When AlNi5Pt6 (space group C2/m, monoclinic) is calculated with BEEF-vdW, the net magnetic moment μ is 0.36 Bohr magnetons per atom. When Sn substituting for In in Mg3In (space group P63/mmc) (1 in 12) is calculated with vdW-DF2, the density of states N(E) averaged over approximately EF ± 0.4 eV is 0.431 states/eV per atom. We ran r²SCAN+SOC on Cd substituting for Li (site 1 of 3) in Li2PtO3 (space group C2/m) (1 in 12) (remark: doubtful: it includes the strain energy of another functional's geometry) and found that its substitution energy is 3.78 eV. When C substituting for Pb in alpha-PbO2 (space group Pbcn) (1 in 8) is calculated with DFT-HSE06 (remark: doubtful), the calculated maximum bandgap in the neighbourhood of the Fermi energy is 0.646 eV. Measurements on undoped PbO2 (β, P42/mnm) find an optical gap of 1.7 eV. We ran r²SCAN+SOC on a (110)-oriented surface of CaBa5 (space group P4/mmm, tetragonal) (10.3 Å film) (remark: doubtful: it includes the strain energy of another functional's geometry) and found that its surface formation energy is 0.35 J/m². When a neutral H vacancy (site 3 of 4) in ZnN2H4Te (space group P21, monoclinic) (32-atom cell) is calculated with r²SCAN+rVV10, the M_tot per cell is 1 μB. We ran DFT-PBEsol on Ni substituting for Fe in D019 Fe3Ge (space group P63/mmc) (5.56% Ni) and found that its density of states N(E) averaged over approximately EF ± 0.4 eV is 0.872 states/eV per atom, its spin polarization P close to the Fermi level is -25.20 %, its M_tot per cell is 35.13 μB and its maximum site-projected spin moment is 2.149 μB. We ran RS-DDH on RbTl2TaSe4 (space group I-42m) and found that its calculated energy gap is 3.18 eV.